monoclinic HfO<sub>2</sub>, Ni<sub>Hf</sub>, charge -1, spin 1/2, about C1 symmetry, nucleus: O with 1 Ni at 1.86 Å and 2 Hf at 2.06 to 2.11 Å, 1.86 Å from the atom with the most spin / r²SCAN on HSE06 geometries (remark: the ground state is unsure) / quadrupole coupling eQVzz/h of ¹⁷O: -6.01 MHz / net spin on the atom (in its Voronoi cell): -0.039 electrons
α-quartz SiO<sub>2</sub> (space group P3<sub>2</sub>21, #154), Nb<sub>Si</sub>, charge 0, spin 1/2, about C2 symmetry, nucleus: O with 1 Si at 1.61 Å and 1 Nb at 1.90 Å, 1.9 Å from the atom with the most spin, mean of 2 alike / r²SCAN on HSE06 geometries / quadrupole coupling eQVzz/h of ¹⁷O: -2.68 MHz / net spin on the atom (in its Voronoi cell): 0.049 electrons